At the fully quasi-harmonic phonons in HSE06 (with r2SCAN's k-mesh correction) level, margarosanite (Ca2PbSi3O9) shows a mean linear thermal expansion at 300 K in the full quasi-harmonic approximation by HSE06 of 8.9 10⁻⁶/K.

According to fully quasi-harmonic phonons in HSE06 (with r2SCAN's k-mesh correction), CaRh2O4 (space group Pnma, #62) has a mean linear thermal expansion at 300 K in the full quasi-harmonic approximation by HSE06 of 6.9 10⁻⁶/K.

According to fully quasi-harmonic phonons in HSE06 (with r2SCAN's k-mesh correction), α-PbO2-type SnO2 (space group Pbcn, #60) has a mean linear thermal expansion at 300 K in the full quasi-harmonic approximation by HSE06 of 3.9 10⁻⁶/K. As measured, SnO2 (tetragonal, P42/mnm) has a linear thermal expansion coefficient of 4 10⁻⁶/K.

At the fully quasi-harmonic phonons in HSE06 (with r2SCAN's k-mesh correction) level, Ca3Ga2N4 (space group C2/c, #15) shows a mean linear thermal expansion at 300 K in the full quasi-harmonic approximation by HSE06 of 10.5 10⁻⁶/K.

According to fully quasi-harmonic phonons in HSE06 (with r2SCAN's k-mesh correction), La2InTe (space group R-3m, #166) has a mean linear thermal expansion at 300 K in the full quasi-harmonic approximation by HSE06 of 10.4 10⁻⁶/K.

According to fully quasi-harmonic phonons in HSE06 (with r2SCAN's k-mesh correction), double perovskite Ca2AlTaO6 has a mean linear thermal expansion at 300 K in the full quasi-harmonic approximation by HSE06 of 8.8 10⁻⁶/K.

At the fully quasi-harmonic phonons in HSE06 (with r2SCAN's k-mesh correction) level, L12 Ni3Ge (space group Pm-3m) shows a mean linear thermal expansion at 300 K in the full quasi-harmonic approximation by HSE06 of 14.2 10⁻⁶/K.

According to fully quasi-harmonic phonons in HSE06 (with r2SCAN's k-mesh correction), MgGeP2 (space group I-42d) has a mean linear thermal expansion at 300 K in the full quasi-harmonic approximation by HSE06 of 4.3 10⁻⁶/K.